According to PBEsol + transition-state theory with r2SCAN vibrations, the Si adatom on the Si-terminated (10-11) surface of C40 TaSi2 (surface reconstructed within the as-cleaved cell, lowest-energy structure found) (remark: the same calculation in r2SCAN missed its lab check on pure metals' adatoms) has a log₁₀(D∥ / cm² s⁻¹) of the defect at 300 °C, parallel to [010] of -7.0. At the r2SCAN with HSE06 band edges level, potassium substituting for silicon in β-Si3N4 in P63/m, no. 176 (at the chemical-potential limit giving the lowest formation energy, Δμ(K) = -0.47 eV, Δμ(Si) = -1.6 eV (elemental references)) (remark: not converged with the cell's size; an unsure finite-size correction; not checked against measurements) shows a ΔEf(q = -3) with the Fermi energy at the VBM of 15.05 eV. At the r2SCAN+rVV10 level, atomic N adsorbed on bare β-Mo2N(001) (coverage 0.69 per nm²) (remark: the surface is metastable, as it has a lower form) shows a shortest bond from adsorbate N to surface Mo of 2.11 Å. At the HSE06-D3//r2SCAN+rVV10 level, atomic H adsorbed on α-cristobalite SiO2(101) with 4.9 NH2 per nm² (adsorbate surface density 0.61 × 10¹⁸ m⁻²) (remark: not checked against measurements; the surface is metastable, as it has a lower form) shows an adsorption energy (negative if bound) of -0.04 eV and an E_ads (vs. ½ H2) of 2.23 eV. According to scalar-relativistic MP2, a free pair of neutral manganese and platinum atoms (lowest potential curve found, separated-atom asymptote set to zero) (remark: not checked against measurements; lacks spin-orbit coupling, which matters here; less sure, as one determinant describes the pair poorly) has an interaction energy ΔE_int at 1.8 Å of 0.681 eV and an interaction energy ΔE_int at 2 Å of -1.714 eV. At the r2SCAN + a Boltzmann size-effect model level, Ru2Al3 in I4/mmm, no. 139 ((101) surface orientation, [010] transport direction, no grain boundaries, purely diffuse surface scattering) (remark: not checked against measurements; its bulk resistivity comes from a calculation that missed its lab check) shows an electrical resistivity at T = 295 K for a square cross-section interconnect line with 5 nm width of 20.6 micro-ohm cm, an electrical resistivity at T = 295 K for a square cross-section interconnect line with 10 nm width of 13.6 micro-ohm cm and an electrical resistivity at T = 295 K for a square cross-section interconnect line with 20 nm width of 9.91 micro-ohm cm. At the optB88-vdW//rev-vdW-DF2 level, the reaction Sc(C2H5)Br2* + H* → ScBr2* + C2H6* on Al/Sc-terminated Al3Sc(111) (remark: the same calculation in rev-vdW-DF2 missed its lab check; the saddle is only one stage's, and another may be higher; DFT didn't follow the whole path) shows an activation energy Ea (reference: reactants adsorbed separately) of 0.77 eV. According to DFT (r2SCAN), F-43m 3C-SiC with Sb impurities filling 3.12% of the Si sites (N_Sb = 1.5×10²¹ cm⁻³) (periodic dopants in charge state q = 0, undoped lattice parameters from r2SCAN, w/o SOC) (remark: not checked against measurements) has an EF − EC of 0.635 eV.